r2SCAN run on amorphous InGaZnO4 (cooled at 3 K/ps), Ga atom (bonded to 5 O; 3.85 Å from the defect) at an O vacancy (charge 0; the missing O was bonded to 3 In; nearest metals In at 1.7 Å, In at 2.1 Å, In at 2.4 Å, Ga at 2.9 Å and Ga at 3.5 Å) (remark: not checked against measurements; a learned potential made the glass; with the core hole its sign may differ) finished: initial-state Ga 1s core-level shift (CLS) from the mean Ga binding energy in the defect-free film = 0.17 eV, initial-state Ga 1s core-level binding energy shift relative to the same atom in the defect-free structure = 0.11 eV
PBEsol run on otherwise hydrogen-covered silicon (110) face, band of the Si-H stretch of SiH bonded to three Si (one mode per cell) at the reacting site after the step SiH3* → SiH* + H2(g) (at two bonded surface atoms (Si-SiH3 and Si-H)), 1.3 nm² supercell (remark: not checked against measurements; the product may have lower forms; rough, from few k-points) finished: IR intensity per cell summed over both in-plane directions = 62 km/mol